formula	space group	case	theory	remark	result
In3Al2P3As2	Imm2	-	r2SCAN	-	lowest optical phonon frequency at Γ (imaginary shown as negative) 53.75 cm^-1
CuSnF<sub>6</sub>	#2	-	PBEsol	-	lowest optical phonon frequency at Γ (imaginary shown as negative) 92.79 cm^-1
GaAlS<sub>2</sub>Se	#8	+1% biaxial strain in the (100) plane, other dimensions held	PBEsol	-	lowest optical phonon frequency at Γ (imaginary shown as negative) 83.67 cm^-1; mean high-frequency relative permittivity 6.032; long-wavelength refractive index n<sub>∞</sub> averaged over polarisation directions 2.456
Cs2AlCl5	P4/mmm	-	PBEsol	-	lowest optical phonon frequency at Γ (imaginary shown as negative) 48.07 cm^-1; mean high-frequency relative permittivity 2.662; long-wavelength refractive index n<sub>∞</sub> averaged over polarisation directions 1.632; double refraction (n<sub>e</sub> − n<sub>o</sub>) 0.071
CoNi3Mn2	P3m1	-	PBEsol	-	lowest optical phonon frequency at Γ (imaginary shown as negative) 82.72 cm^-1
R-Nb2O5	C2/m	-3% uniaxial strain along [001], other dimensions held	HSE06	doubtful	lowest optical phonon frequency at Γ (imaginary shown as negative) 111.9 cm^-1
Ba2CuIn	Fm-3m	-	r2SCAN	doubtful	lowest optical phonon frequency at Γ (imaginary shown as negative) 36.13 cm^-1
ordered Ga<sub>0.5</sub>Al<sub>0.5</sub>As<sub>0.5</sub>Sb<sub>0.5</sub>	#25	-	r2SCAN	doubtful: the pseudopotential, basis or grid may have caused an error	lowest optical phonon frequency at Γ (imaginary shown as negative) 72.94 cm^-1